DFT results

amorphous SiO2 on amorphous InGaZnO4, Si atom (bonded to 5 O at 1.69 to 1.79 Å; bonded to the added O; 2.1 Å into the amorphous SiO2 from the interface) at interstitial O (charge -2; 1.6 Å into the amorphous SiO2 from the interface) in a stack by PBEsol ΔSCF on HSE06 geometries (remark: atoms' shifts narrowly missed their lab check; one small model of the interface; includes a wider rearrangement of the stack; atoms move off their sites; the frozen core made Si's shifts 12% too large in test molecules) → core-level Si 2p binding-energy shift (relative to the mean line inside the amorphous SiO2 without the defect) -0.93 eV, initial-state part of the Si 2p shift (relative to the mean line inside the amorphous SiO2 without the defect) -0.51 eV, final-state (screening) part of the Si 2p shift (relative to the mean line inside the amorphous SiO2 without the defect) -0.42 eV
Si4O5N2 on Si(001), Si atom (bonded to 1 O at 1.62 Å, 1 F at 1.66 Å and 2 Si at 2.31 to 2.35 Å; bonded to the added F; 1.1 Å into the Si from the interface) at a regular Si-Si bond with added F (charge +1; 0.9 Å into the Si from the interface) in a stack by r2SCAN ΔSCF on HSE06 geometries (remark: atoms' shifts narrowly missed their lab check; one small model of the interface; the frozen core made Si's shifts 12% too large in test molecules) → core-level Si 2p binding-energy shift (relative to the mean line inside the Si without the defect) 2.55 eV
(111)Si/SiO2 structure, Si atom (bonded to 3 O at 1.61 to 1.63 Å and 1 Si at 2.48 Å; 1.2 Å from the defect's centre; 2.1 Å into the amorphous SiO2 from the interface) at an O vacancy (charge 0; 1.0 Å into the amorphous SiO2 from the interface) in a stack by r2SCAN ΔSCF on HSE06 geometries (remark: atoms' shifts narrowly missed their lab check; one small model of the interface; the frozen core made Si's shifts 12% too large in test molecules; includes this model's interface dipole) → core-level Si 2p binding-energy shift (relative to the mean line inside the Si without the defect) 2.95 eV
Hf0.5Zr0.5O2/SiO2/(001) Si heterostructure, Si atom (bonded to 4 O at 1.61 to 1.64 Å; 4.3 Å from the defect's centre; 2.5 Å into the amorphous SiO2 from the Si/SiO2 interface at the channel's lower face) at interstitial H (charge -1; 1.8 Å into the amorphous SiO2 from the SiO2/Hf0.5Zr0.5O2 interface nearest the channel's lower face) in a stack by r2SCAN ΔSCF on HSE06 geometries (remark: atoms' shifts narrowly missed their lab check; one small model of the interface; the frozen core made Si's shifts 12% too large in test molecules) → core-level Si 2p binding-energy shift (relative to the same atom without the defect) -0.41 eV
HfO2/SiO2/(110) Si heterostructure, Si atom (bonded to 4 O at 1.62 to 1.63 Å; 4.4 Å from the defect's centre; 1.1 Å into the amorphous SiO2 from the Si/SiO2 interface at the channel's lower face) at interstitial H (charge -1; 0.6 Å into the amorphous SiO2 from the SiO2/HfO2 interface nearest the channel's lower face) in a stack by r2SCAN ΔSCF on HSE06 geometries (remark: atoms' shifts narrowly missed their lab check; one small model of the interface; the frozen core made Si's shifts 12% too large in test molecules) → core-level Si 2p binding-energy shift (relative to the same atom without the defect) -0.16 eV
N-incorporated SiO2 on the polar surfaces of 4H-SiC, Si atom (bonded to 1 H at 1.47 Å, 3 O at 1.71 to 1.75 Å and 1 N at 1.89 Å; bonded to the added H; 2.4 Å into the amorphous SiO2 from the interface at the Si face (0001) of 4H-SiC) at interstitial H (charge -1; 2.1 Å into the amorphous SiO2 from the interface at the Si face (0001) of 4H-SiC) in a stack by r2SCAN ΔSCF on HSE06 geometries (remark: atoms' shifts narrowly missed their lab check; one small model of the interface; the frozen core made Si's shifts 12% too large in test molecules) → core-level Si 2p binding-energy shift (relative to the same atom without the defect) -1.96 eV
HfO2/SiO2 on Si0.5Ge0.5(001) strained to Si, Si atom (bonded to 1 O at 1.65 Å, 2 Ge at 2.39 to 2.42 Å and 1 Si at 2.48 Å; 1.3 Å from the defect's centre; 0.4 Å into the Si0.5Ge0.5 from the Si0.5Ge0.5/SiO2 interface at the channel's upper face) at an O vacancy (charge 0; 0.1 Å into the amorphous SiO2 from the Si0.5Ge0.5/SiO2 interface at the channel's upper face) in a stack by PBEsol ΔSCF on HSE06 geometries (remark: atoms' shifts narrowly missed their lab check; one small model of the interface; the alloy is an ordered stand-in; the frozen core made Si's shifts 12% too large in test molecules) → core-level Si 2p binding-energy shift (relative to the same atom without the defect) -0.58 eV, initial-state part of the Si 2p shift (relative to the same atom without the defect) -0.17 eV, final-state (screening) part of the Si 2p shift (relative to the same atom without the defect) -0.41 eV
amorphous SiO2 capped with amorphous Hf0.5Zr0.5O2, Si atom (bonded to 1 H at 1.43 Å and 3 O at 1.60 to 1.64 Å; bonded to the added H; 3.0 Å into the amorphous SiO2 from the interface) at interstitial H (charge -1; 2.5 Å into the amorphous SiO2 from the interface) in a stack by PBEsol ΔSCF on HSE06 geometries (remark: atoms' shifts narrowly missed their lab check; one small model of the interface; the frozen core made Si's shifts 12% too large in test molecules; not converged with the cell's size) → core-level Si 2p binding-energy shift (relative to the same atom without the defect) -0.90 eV, initial-state part of the Si 2p shift (relative to the same atom without the defect) -0.98 eV